## anatase (titanium dioxide), vanadium substitutional on Ti, charge -1, spin 1, about C2v symmetry, nucleus: O with 2 Ti at 1.88 to 1.89 Å and 1 V at 2.07 Å, 2.07 Å from the atom with the most spin
hybrid DFT (HSE06) results
principal ¹⁷O hyperfine value (smallest in size): -1.42 MHz
principal ¹⁷O hyperfine value (middle in size): 2.48 MHz
principal ¹⁷O hyperfine value (largest in size): 2.95 MHz
core-polarization part of the isotropic ¹⁷O hyperfine coupling: -0.01 MHz

## InGaZnO4 (P2/m), Co on Ga's site, Ga and Zn ordered in rows, charge -1, spin 3/2, about Cs symmetry, nucleus: O with 1 Ga at 1.85 Å, 2 Zn at 1.96 Å and 1 Co at 2.26 Å, 2.26 Å from the atom with the most spin
hybrid DFT (HSE06) results
principal ¹⁷O hyperfine value (smallest in size): -6.20 MHz
principal ¹⁷O hyperfine value (middle in size): -6.22 MHz
principal ¹⁷O hyperfine value (largest in size): -13.9 MHz
core-polarization part of the isotropic ¹⁷O hyperfine coupling: 1.39 MHz

## MgO (magnesium oxide) (Fm-3m, cubic), B–Li defect pair (B(Mg)–Li(Mg)), charge +1, spin 1/2, about Cs symmetry, nucleus: O with 5 Mg at 2.13 to 2.20 Å, with the most spin
hybrid DFT (HSE06) results
remark: HSE06, which gave the structure, may spread the hole too far
principal ¹⁷O hyperfine value (smallest in size): 71.6 MHz
principal ¹⁷O hyperfine value (middle in size): 71.7 MHz
principal ¹⁷O hyperfine value (largest in size): -270 MHz
core-polarization part of the isotropic ¹⁷O hyperfine coupling: 95.6 MHz

## tetragonal strontium titanate, Al–vacancy defect pair (Al(Ti)–V(O)), charge +2, spin 1/2, on the O site with 4 Sr and 2 Ti at a mean 2.49 Å, about C1 symmetry, nucleus: O with 1 Al at 1.85 Å, 1 Ti at 2.28 Å and 4 Sr at 2.70 to 2.93 Å, with the most spin, mean of 2 alike
hybrid DFT (HSE06) results
remark: some of the distortion may be the host's own
principal ¹⁷O hyperfine value (smallest in size): 24.8 MHz
principal ¹⁷O hyperfine value (middle in size): 26.4 MHz
principal ¹⁷O hyperfine value (largest in size): -201 MHz
core-polarization part of the isotropic ¹⁷O hyperfine coupling: 65.2 MHz